Computed values

Calculations on h-BN (No. 194) with r2SCAN+rVV10 yield a thermal pressure at 300 K (a) of -2.8 MPa/K, a thermal pressure at 300 K (b) of -2.8 MPa/K and a thermal pressure at 300 K (c) of 1.2 MPa/K. Calculations on corundum-type Ta$_{2}$Mg$_{4}$O$_{9}$ with DFT-r2SCAN yield a thermal pressure at 300 K (a) of 3.9 MPa/K, a thermal pressure at 300 K (b) of 3.9 MPa/K and a thermal pressure at 300 K (c) of 3.8 MPa/K. With DFT-r2SCAN, we obtain for Nb$_{3}$Se$_{4}$ (No. 176) a thermal pressure at 300 K (a) of 1.9 MPa/K, a thermal pressure at 300 K (b) of 1.9 MPa/K and a thermal pressure at 300 K (c) of 2.8 MPa/K. With DFT-r2SCAN, we obtain for Al$_{5}$C$_{3}$N (No. 194) a thermal pressure at 300 K (a) of 2.4 MPa/K, a thermal pressure at 300 K (b) of 2.4 MPa/K and a thermal pressure at 300 K (c) of 5.1 MPa/K. With DFT-r2SCAN, we obtain for Sn$_{3}$Ba$_{4}$O$_{10}$ (No. 139) a thermal pressure at 300 K (a) of 3.6 MPa/K, a thermal pressure at 300 K (b) of 3.6 MPa/K and a thermal pressure at 300 K (c) of 3.8 MPa/K. With r2SCAN+rVV10, we obtain for PdTe$_{2}$ (No. 164) a thermal pressure at 300 K (a) of 2.5 MPa/K, a thermal pressure at 300 K (b) of 2.5 MPa/K and a thermal pressure at 300 K (c) of 2.1 MPa/K. With DFT-r2SCAN, we obtain for orthorhombic NbCaO$_{3}$ a thermal pressure at 300 K (a) of 3.4 MPa/K, a thermal pressure at 300 K (b) of 5.0 MPa/K and a thermal pressure at 300 K (c) of 4.6 MPa/K. Calculations on Au$_{2}$BaO$_{4}$ (No. 88) with DFT-r2SCAN yield a thermal pressure at 300 K (a) of 2.3 MPa/K, a thermal pressure at 300 K (b) of 2.3 MPa/K and a thermal pressure at 300 K (c) of 2.5 MPa/K.